| compound | system | theory | remark | result |
|---|---|---|---|---|
| calcium and tin co-doped zinc blende AlN, 16.7 at.% Ca and 16.7 at.% Sn on the cation sublattice | fully relaxed Al32Ca8Sn8N48 supercell, one special quasi-random structure | DFT (PBEsol) | not checked against measurements | lattice constant a 4.602 Å |
| gas-phase reaction MoH2Cp2 + Si(OOH)(OSiH3)3 → MoH(OOSi(OSiH3)3)Cp2 + H2 | second reactant: a molecular model of a hydroperoxide; surface modeled: silica | ωB97X-D3(BJ) | another of the model's groups binds in the highest saddle, which may lie too low | activation entropy at 298 K and 1 bar (from separated reactants, singlet path) -207.9 J/(mol K); zero-point contribution to the activation enthalpy (from separated reactants, singlet path) -9.4 kJ/mol |
| Cp adsorbed on Mo/Si-terminated tetragonal MoSi2(110) | - | rev-vdW-DF2 | - | shortest bond from adsorbate C to surface Mo 2.33 Å; shortest bond from adsorbate C to surface Si 1.96 Å; longest C-C bond length within the adsorbate 1.56 Å |
| gaseous SiF3(hmds)⁻ | doublet, anion of: (bis(trimethylsilyl)amino)trifluorosilane | ωB97X-D3(BJ) | the ion is at best metastable | largest F-Si-N angle (at the central atom) 104 degrees |